{"formula": "gaseous Co(OAc)3", "case": "name: tris(acetato)cobalt", "xc": "PBE0-D3(BJ)//ωB97X-D3(BJ)", "remark": "not checked against measurements", "first vertical ionization energy [eV]": 8.93, "first adiabatic ionization energy [eV]": 8.75, "vertical electron affinity (VEA) [eV]": 1.08, "adiabatic electron affinity EA_ad [eV]": 3.25}
{"formula": "gaseous Ru(CO)(tBu-dad)", "case": "name: carbonyl(1,4-di-tert-butyl-1,4-diazabutadiene)ruthenium", "xc": "ωB97M-V//ωB97X-D3(BJ)", "remark": "not checked against measurements; a ground state's spin is unsure", "first vertical ionization energy [eV]": 6.23, "AIE (cation rearranges) [eV]": 5.72, "vertical electron affinity (VEA) [eV]": 0.27, "adiabatic electron affinity EA_ad [eV]": 0.95}
{"formula": "gaseous LaCl2(NiPr2)", "case": "name: dichloro(diisopropylamido)lanthanum", "xc": "PBE0-D3(BJ)//ωB97X-D3(BJ)", "remark": "not checked against measurements", "first vertical ionization energy [eV]": 7.70, "first adiabatic ionization energy [eV]": 7.13, "vertical electron affinity (VEA) [eV]": 0.55, "adiabatic electron affinity EA_ad [eV]": 0.91, "vertical electron detachment energy of the anion [eV]": 1.13}
{"formula": "gaseous CuCp(CO)", "case": "name: carbonyl(cyclopentadienyl)copper", "xc": "CCSD(T)//ωB97X-D3(BJ)", "remark": "not checked against measurements", "first vertical ionization energy [eV]": 8.12, "first adiabatic ionization energy [eV]": 7.96}